Within HSE06 ΔSCF on r2SCAN geometries, a Zn atom (neighbours O at 1.93, 2.10 and 2.13 Å; H at 1.62 Å; nearest metal Zn at 2.87 Å; 1.62 Å from the defect) at an O vacancy holding two H (charge +2; as one H on metal and a hydroxyl; the missing O was bonded to 3 Zn; nearest metals Zn at 1.8 Å, Zn at 2.2 Å, Zn at 2.5 Å, Zn at 3.2 Å and In at 3.7 Å) in non-crystalline InGaZnO$_4$ formed by cooling at 270 kelvin per picosecond (remark: not checked against measurements; a learned potential made the glass; without the cell's charged background, about 0.2 eV higher per unit of positive charge) is found to have a Zn 2p XPS binding energy shift vs. the mean over Zn atoms in the defect-free film of 0.85 eV.